Computed values

Formula	System	Functional	Remark	Result
α-cristobalite SiO2(101) with 4.9 single silanols per nm²	reaction O-Al(acac)2* + H2O + H2O → O-Al(OH)(acac)* + Hacac + H2O (co-reactant's ligand exchange; following O-H* + Al(acac)3 → O-Al(acac)2* + Hacac; the grafted Al is bonded to one O of the surface), 1.63 nm² cell	RPBE//r2SCAN+rVV10	not checked against measurements	binding energy of both co-adsorbed molecules before reaction, negative if bound 0.01 eV; reaction energy with reactants and products at infinite separation 0.24 eV; energy of reaction ΔEr at the most favourable site studied (reactants and products both separated) -0.10 eV; E(adsorbed products before desorption) − E(separated reactants) 0.89 eV; desorption energy of both products into the gas phase -0.64 eV
(10-10) surface of β-Si3N4 terminated by NH2 (4.5 nm⁻²) and NH (4.5 nm⁻²)	etch step (*N)3Si(NH2) + HF(g) + H2O(g) → (*N)3SiF + H2O(g) + NH3(g) (HF replacing NH2, with H2O as the proton's relay), simulation box with 1.32 nm² in-plane area	HSE06-D3(BJ)//r2SCAN+rVV10 with a CCSD(T) cluster correction	not checked against measurements; a proton is already shared or passed in the adsorbed state	E(slab with both reactants co-adsorbed) − E(slab) − ΣE(isolated molecules) -1.52 eV